Task: estimate the r2SCAN+rVV10 result for a surface Si atom (bonded to 3 N, and to C of the adsorbate; 0.4 Å above the adsorbate-free surface's top heavy atom) beside intact adsorbed acetic acid on pristine β-Si₃N₄(101̄0) (coverage 0.76 per nm²) (remark: at best metastable, as a reacted form is lower; a bond of the surface opens).
Answer: length of the shortest silicon–nitrogen bond 1.71 Å, distance from Si to its farthest bonded N neighbor 1.75 Å and d(Si–C_ads) 1.94 Å